stepped Ag(100) surface with a single Fe adatom at a close-packed step / transition-state theory on r2SCAN+rVV10 (remark: this method missed its lab check on barriers; the adatom is metastable, as it's lower once it enters or rearranges the surface) / adatom jump rate per path on the terrace at 25 °C 400 s⁻¹ / adatom jump rate per path on the terrace at 100 °C 40000 s⁻¹ / adatom jump rate per path on the terrace at 250 °C 7.8e+06 s⁻¹ / adatom jump rate per path on the terrace at 400 °C 1.4e+08 s⁻¹
single Sb adatom at an A step (with a square microfacet) of Hf(0001) / transition-state theory on RPBE with PBEsol's prefactor (remark: the same calculation in r2SCAN+rVV10 missed its lab check on barriers; the program warned about an electronic state; the slab's magnetism may be an artefact) / adatom jump rate per path on the terrace at 25 °C 3.3e+10 s⁻¹